Crystal  System  Functional  Remark  Binding energy (positive if bound) relative to a free O atom (Fermi level at the VBM of Si) [eV]  Binding energy (positive if bound) relative to a free O atom (Fermi level at mid-gap of Si) [eV]  Binding energy (positive if bound) relative to a free O atom (Fermi level at the CBM of Si) [eV]
a Si dangling bond (backed by two Si and one O) with added O near the interface of HfSiO4 on Si(001)  0.6 Å into the Si from interface 2, the lower (001) face of Si against HfSiO4  HSE06  one site in one model; the site was built around H, so may be tight; a lower structure may be missing; the passivant also bonds to other atoms; includes a wider rearrangement of the stack; not checked against measurements  6.69  7.63  8.19